DFT results

Q: What does r2SCAN meta-GGA give for a (110) slab of Rb2IrO2F4 in C2/m (20.7 Å film)?
A: The electron affinity is 4.16 eV.

Q: What does DFT (PBEsol) give for the (010) surface of YScO4 in Cm (8.9 Å film)?
A: The calculated band gap is 2.73 eV.

Q: What does r2SCAN meta-GGA give for MgYbGa4 in P-6m2?
A: The formation energy is -0.45 eV per atom.

Q: What does HISS give for a (11-20) slab of InAl2B2As5 in R3m (3.8 Å film)?
A: The electron affinity is 3.82 eV.

Task: estimate the r2SCAN meta-GGA result for a Mn-for-Sc substitution (Mn_Sc) in Sc2Ru3Ni in R-3m (1 in 8).
Answer: lattice constant a 5.071 Å, lattice constant c 12.39 Å, mean distance from the doped site to its 16 nearest neighbours 2.976 Å and change in volume per atom -0.897 %

Q: What does r2SCAN meta-GGA give for a (110) film of Pd5Sn (about 9 Å thick ({111} on the underlying cubic axes), with Cu for the outermost Pd)?
A: The work function is 4.69 eV.

Q: What does BLYP give for an As-for-Si substitution (As_Si) (site 2 of 2) in Mg3FeAl9Si5 in P31m (1 in 15)?
A: The density of states within about 0.4 eV of the Fermi level is 0.241 states/eV per atom.

Task: estimate the DFT (PBEsol) result for Ga4N3P in R3m.
Answer: density of states within about 0.2 eV of the Fermi level 0.063 states/eV per atom